First-principles data

InGaZnO4:Si (R3m, 11.1% substitution on the Ga site, [Si] = 1.4×10²¹ cm⁻³), layered Ga/Zn ordering, periodically repeated neutral impurities, r2SCAN lattice of the pure host crystal, spin-orbit coupling not included by TASK on r2SCAN geometries (remark: not checked against measurements) => number of free electrons per dopant atom 1
first transition state in the aqueous oxidation of the Si-H bond of Si(SiH3)(NH2)(OH)-H (a cluster model of silicon with nitrogen) by peracetic acid, 3 further explicit waters, etchant at 1 mol/L, multistep oxidation; at this point: Si-O forms by ωB97M-V/SMD//B3LYP-D4 => Wiberg index of the scissile Si–H bond to the leaving group 0.83, IAO charge on the central Si atom 1.14 e, IAO charge on the leaving H -0.23 e, Wiberg bond index of the forming Si–O bond 0.23
HfF4 (100) surface, top Hf atom (originally bonded to 6 F) carrying 2 CO, in-plane supercell area: 1.52 nm2 by r2SCAN+rVV10 => Bader net atomic charge (NAC) of Hf 2.89 e, net Bader charge of all ligands 0.11 e, Hf atom outward displacement 0.07 angstrom, shortest hafnium–surface bond length 2.05 angstrom, CN of Hf to the surface (remaining bonds, excluding ligands) 5
α-cristobalite SiO2(101) with 4.9 single silanols per nm², band of the O-H stretch of weakly hydrogen-bonded OH bonded to Si (one mode per cell) at the reacting site before the step O-H* + GaMe3 → O-GaMe2* + CH4, 1.6 nm² cell by rev-vdW-DF2 (remark: not checked against measurements) => IR intensity per cell with the field normal to the surface 17 km/mol
the aqueous cleavage of the Si-O bond of Si(OSiH3)2(OH)-OSiH3 (a cluster model of SiO2) by water (helped by ethylenediamine), 3 further explicit waters, etchant at 1 mol/L, associative path by PBE0-D3(BJ)/SMD//B3LYP-D4 (remark: this method missed its lab check; the change with temperature is unreliable) => per-bond log10 TST rate (rate in s⁻¹) for 1 M etchant at T = 80 °C 3.9
OH-terminated α-Al2O3(0001) with a bridging-OH coverage of 15.3 per nm², reaction O-AlMe2* + O3 → O-AlMe(CH2-OOOH)* (oxidant's insertion; following O-H* + AlMe3 → O-AlMe2* + CH4; the grafted Al is bonded to one O and one OH of the surface), 1.37 nm² simulation cell by transition-state theory on HSE06-D3(BJ)//r2SCAN+rVV10 (remark: not checked against measurements; a higher saddle may lie on the way; an electron probably moves on adsorption; its electronic state is in doubt; one determinant describes ozone poorly; the surface has already gained unpaired spins) => log10 of the surface reaction rate constant in s⁻¹, starting from the adsorbed state, at 100 °C 1.7, log10 of the surface reaction rate constant in s⁻¹, starting from the adsorbed state, at 200 °C 4.0, log10 of the surface reaction rate constant in s⁻¹, starting from the adsorbed state, at 300 °C 5.4, log10 of the surface reaction rate constant in s⁻¹, starting from the adsorbed state, at 400 °C 6.5
Cp adsorbed on Al/Ni-terminated NiAl(110) precovered with 12.8 Al per nm², periodic surface cell of 0.94 square nanometres by r2SCAN+rVV10//rev-vdW-DF2 (remark: the same calculation in rev-vdW-DF2 missed its lab check on clean surfaces) => ΔEf [CH4(g)/H2(g) reference] 5.93 eV, adsorption energy penalty vs. the clean surface (positive = weaker binding) 0.03 eV
the gas-phase dissociation SiH3(CH2SiMe3) → SiH3 + CH2SiMe3 by CCSD(T)//ωB97X-D3(BJ) (remark: not checked against measurements) => BDE at 0 K 3.74 eV
the gas-phase reaction HfCl3(StBu) → HfCl3(SH) + Me2C=CH2 by transition-state theory on CCSD(T)//PBE0-D3(BJ) (remark: not checked against measurements) => log10 of the HPL rate constant k∞ in s⁻¹ at 200 °C -5.6, log10 of the HPL rate constant k∞ in s⁻¹ at 300 °C -2.1, log10 of the HPL rate constant k∞ in s⁻¹ at 400 °C 0.3
reaction TiCl2(OH)2(g) + e⁻ → TiCl(OH)2⁺(g) + Cl⁻(g) + e⁻ by PBE0-D3(BJ)//ωB97X-D3(BJ) (remark: not checked against measurements) => thermochemical threshold Eth(0 K) 8.44 eV
SiClCH3(ads) on NiSi2(111) with Si termination by RPBE//rev-vdW-DF2 (remark: the same calculation in rev-vdW-DF2 missed its lab check) => formation energy w.r.t. CH4(g) + SiH4(g) + HCl(g) + H2(g) -0.21 eV
CuAl (C2/m, #12), chemical (antisite) disorder, long-range order parameter S = 0.76, with 1 fully ordered and 0 fully disordered by DFT (PBEsol) => density of states at the Fermi level 0.22 states/(eV atom), E − E_perfect per atom 0.073 eV per atom
NbC (Fm-3m, #225), shear displacement of 1/2[1-10] across the (111) slip plane by RPBE on r2SCAN geometries (remark: not checked against measurements) => unstable stacking fault energy γ_usf with in-plane relaxation also allowed 1477 mJ/m²
hydrogenated amorphous silicon, with 10% H (modelled as H12Si108), one HF molecule, at one cell's bottleneck, in a ring of 10 Si atoms, centred 2.02 Å from the nearest atom of the undisturbed glass, closest contact H to Si 2.22 Å by rev-vdW-DF2 on r2SCAN+rVV10 geometries (remark: not checked against measurements; a learned potential made the glass; bonds of the glass change; for the intact gas, which may also react with the glass; another electronic state may be lower; one of the path's saddles is unconfirmed, so the barrier may be too low) => Ea for permeation (highest transition state on the easiest route through the glass vs. the free gas) 2.15 eV, overall diffusion barrier along the optimal minimum-energy path (MEP) through the glass, referenced to the lowest-energy site 2.53 eV
ZrF4 (β polymorph), (-111) surface, reaction Zr* + 4 F* + 3 Hhfac(g) → Zr vacancy + ZrF(hfac)3(g) + 3 HF(g) at a top Zr atom (originally bonded to 6 F), in-plane supercell area: 1.80 nm2 by rev-vdW-DF2//r2SCAN+rVV10 (remark: r2SCAN+rVV10 missed its lab check on which materials etch) => energy of the overall reaction per atom removed 1.83 eV
amorphous indium gallium zinc oxide (In:Ga:Zn = 5:1:6 in atomic ratio) with interstitial hydrogen by HSE06 hybrid DFT (remark: a learned potential made the glass; not checked against measurements; the RPA puts such levels lower in energy; some of its traps are shallow in r2SCAN, and may ionise in a larger cell) => SD of the (+1/-1) CTL over sites 0.21 eV, σ of ε(+1/-1) over sites, after any downhill hop at each charge 0.19 eV